First-principles data

When the reaction SiH2Cl2(g) → SiH2Cl* + Cl* (dissociative adsorption) at neighbouring atoms of two dimers in one row (bare Ge and bare Ge) on otherwise H-saturated Si(001)(2×1) (surface cell area 2.36 nm²) is calculated with rev-vdW-DF2//r2SCAN+rVV10 (remark: not checked against measurements), the E_ads before reaction (negative = bound) is -0.59 eV and the E_rxn (product vs. separated reactants) is -1.71 eV.

When a Ga atom (neighbours O at 1.81, 1.82, 1.85 and 1.87 Å; nearest metal Zn at 2.86 Å) in am-InGaZnO4 (no defects, quench #5) is calculated with r2SCAN ΔSCF (remark: not checked against measurements; a learned potential made the glass), the Ga 2p XPS binding energy shift vs. the mean over Ga atoms in the defect-free film is -0.02 eV.

When the gas-phase reaction GaH → Ga + H is calculated with a collision-limit estimate on ωB97M-V//PBE0-D3(BJ) (remark: not checked against measurements), the log10 of an upper bound on the high-pressure rate constant in s⁻¹ at 200 °C is -15.2, the log10 of an upper bound on the high-pressure rate constant in s⁻¹ at 300 °C is -9.9 and the log10 of an upper bound on the high-pressure rate constant in s⁻¹ at 400 °C is -6.2.

We ran rev-vdW-DF2 on Al(EtCp)Cl2 adsorbed on Al/Co-terminated CoAl(110) (remark: this method missed its lab check) and found that its adsorption energy E_ads (negative = bound) is -3.25 eV and its ΔE_form (ref. Al(s), CH4(g), HCl(g), H2(g)) is 1.47 eV.

We ran rev-vdW-DF2 on the reaction CCHCHC(C)CHC* → CCHCHCCHC* + C* on Rh(111) (remark: this method missed its lab check; the saddle has no imaginary mode on a rigid slab; the barrier may be too low, as DFT didn't follow the whole path) and found that its activation energy from the adsorbed reactant is 1.19 eV.

We ran r2SCAN+rVV10 on the reaction Si-O + NH3 → Si-NH2 + H-O of one molecule with one Si-O bond in hydrogen-free silicon oxycarbide glass with 9 atomic percent carbon (simulated as Si42C10O64) (one representative site, d(Si–O) = 1.61 Å, ∠Si–O–Si = 122°, attacked Si bound to 4 O, leaving O to 2 Si) (remark: the glass is a bond-switching model; other bonds change too) and found that its ZPVE contribution to the reaction energy ΔEr (w.r.t. the gas-phase reactant and guest-free glass) is 0.11 eV.

We ran RPBE ΔSCF on r2SCAN+rVV10 geometries on a Cl atom (bonded to Si, and to Ru of the surface; one of 2 alike) of intact adsorbed Si2Cl6 on adsorbate-free Ru(0001) (coverage = 0.99/nm2) (remark: not checked against measurements; at best metastable, as a reacted form is lower) and found that its Cl 2p3/2 CLS vs. Si-bonded Cl in gas-phase Si2Cl6 (WF of the adsorbate-free surface added) is -1.21 eV.

We ran DFT (r2SCAN) on W on Ga's site with added F near the interface of amorphous SiO2 on amorphous InGaZnO4 (model 2) (2.5 Å into the amorphous InGaZnO4 from interface 1) (remark: one site in one model; shallow levels aren't counted; includes a wider rearrangement of the stack) and found that its only stable charge state within the gap of amorphous InGaZnO4 is 2 e.

We ran DFT (r2SCAN) on S at the Σ17 (410)[001] symmetric tilt grain boundary in fcc Cu (solute concentration per unit boundary area: 1.26 nm⁻²) (remark: this method missed its lab check) and found that its energy change on moving the solute from its most stable bulk Cu site to the most stable segregation site (negative if bound) is -1.04 eV.

We ran hybrid DFT (HSE06) on F on O's site in a stack of amorphous Al2O3 between W(110) electrodes with 6.2 more O per nm² (8.6 Å from the electrode's outer plane at interface 1, in the amorphous Al2O3, at a site bonded to 3 Al, 8.8×10¹³ per cm²) (remark: one site in one model; a lone defect's would differ; not checked against measurements) and found that its defect formation energy at the electrode Fermi level, referenced to F2 and O2 molecules is 0.86 eV.

When the H–H complex (H_i–H_i) in C-type yttrium(III) oxide (ground-state configuration in each charge state) is calculated with DD-r2SCAN (remark: the pair may not be bound; not checked against measurements), the defect relaxation volume in charge state +2 at EF = E_VBM is 5.6 Å3, the relaxation volume ΔV_rel of the +2 charge state, Fermi energy at the conduction band edge is 14.9 Å3, the min. slope of formation energy vs. (001) biaxial tensile strain across orientational variants of the defect, q = +2, EF = VBM is -96 meV/%, the maximum dE_f/dε over defect orientations for biaxial tensile strain in the (001) plane, q = +2, EF at the VBM is -34 meV/%, the minimum ∂E_form/∂ε over orientations, uniaxial tension along [110] with lateral relaxation, charge state +2, Fermi level at Ev is -60 meV/% and the max ∂E_form/∂ε for [110] uniaxial stress, tension positive, maximum taken over orientations, charge state q = +2, εF = VBM is -10 meV/%.

When Lu-doped wurtzite GaN with Lu on 50% of cation sites (zero external stress, random alloy modelled by one Ga24Lu24N48 SQS) is calculated with r2SCAN+rVV10, the average Z*_Born(Ga) for directions perpendicular to c is 2.77 e, the mean Z*33 of Ga (3 ∥ c) is 2.83 e, the average Z*_Born(Lu) for directions perpendicular to c is 2.84 e, the mean Z*33 of Lu (3 ∥ c) is 3.23 e, the average Z*_Born(N) for directions perpendicular to c is -2.80 e and the mean Z*33 of N (3 ∥ c) is -3.03 e.